Task: estimate the DFT-PBEsol result for orthorhombic V2Cu5Pd intermetallic (C222) (remark: not the ground state; doubtful: the cell and its end members may not have kept one structure).
Answer: energy of mixing from VPd3 and VCu3 in the I4/mmm structure 18.14 meV/atom

Q: What does optB86b-vdW give for orthorhombic V2Cu3Pd3 intermetallic (C222) (remark: not the ground state; doubtful: it includes the strain energy of another functional's geometry)?
A: The energy of mixing from VPd3 and VCu3 in the I4/mmm structure is -51.05 meV/atom.